With r2SCAN with HSE06 band edges, we obtain for the point defect V_O in Ca3Al2O6 (I4/mmm) (site 8g at 0 0.5 0.08) an unpaired electron count at charge +2 of 0.00, an unpaired electron count at charge +1 of 1, an unpaired electron count at charge 0 of 0.00, an unpaired electron count at charge -1 of 1 and an unpaired electron count at charge -2 of 0.00.
With r²SCAN, we obtain for a (100)-oriented Mg2AsN3 surface (Cmc21) (outermost layer Mg, subsurface N) a calculated E_gap at the surface of 2.89 eV.
Calculations on the point defect Zr_Sc in ScAlTeO6 (P-31c) (in the growth that favours it most) with r2SCAN with HSE06 band edges yield a defect formation energy at mid-gap of 0.21 eV.
Calculations on a (110)-oriented Li2Cu2TeO6 surface (C2/m) (outermost layer O, subsurface Cu) with r²SCAN yield an O surface-atom displacement along the outward normal, referenced to the slab center of -0.08 Å.
With PBE0, we obtain for a vacancy of Hf next to interstitial Li in monoclinic HfO2 (P21/c) (remark: the atom fills the vacancy; v_Hf(-4) may not be converged) a binding energy (> 0 is attractive) for V_Hf^{4-} + Li_i^{1+} ⇌ (V_Hf-Li_i)^{3-} of 3.92 eV.
With HSE06, we obtain for the (010) surface of Ba3SnP3 (P21/c) (ending in Ba over P, from the bulk band edges) an EA of 1.3 eV.
Calculations on the (001) surface of PrCo2P2 (I4/mmm) (ending in Pr over P) with r²SCAN yield a work function of 3.0 eV.
Calculations on the (101) surface of Gd5Y3O12 (I212121) (ending in YO3 over 2 Gd, from the bulk band edges) with r²SCAN yield an EA of 0.8 eV.